MnNi2F6 [No. 162] by r2SCAN+U → ΔE_f -2.52 eV per atom
MnCuS2 [No. 51] by DFT (r2SCAN) → imaginary part of the interband dielectric function at 3 eV 5.2, imaginary part of the interband dielectric function at 5 eV 5.7
CdSrAsH [No. 186] by DFT (r2SCAN) → shortest Cd–H bond length 1.88 Å, shortest Sr–H bond length 2.65 Å, shortest Cd–As bond length 2.69 Å
Ac2CeLiS5 [No. 36] by DFT (r2SCAN) → ΔE_f -2.32 eV per atom